Calculated properties

| Formula | Space group | Method | Shear modulus [GPa] | Young's modulus [GPa] | Poisson ratio | Density [g/cm³] | Hydrostatic bulk modulus [GPa] | Universal anisotropy index |
|---|---|---|---|---|---|---|---|---|
| Ba3LuB9O18 | P63/m | r²SCAN | 32.4 | 82.2 | 0.27 | 4.30 | 50.5 | 1.9 |